DFT results

- defect spinel Zn2Ti3O8, lithium incorporated on the zinc sublattice: the study of a defect (r²SCAN, against HSE06's band edges, with one trapped carrier's self-interaction removed) defect's formation energy in mid-gap, under the growth that favours it 0.66 eV, defect's formation energy in mid-gap on its cheapest site, under the growth that favours it 0.66 eV
- MoS2 (#194), nitrogen incorporated on the sulfur sublattice: the study of a defect (r²SCAN+rVV10, against HSE06's band edges) defect's formation energy in mid-gap, under the growth that favours it 1.08 eV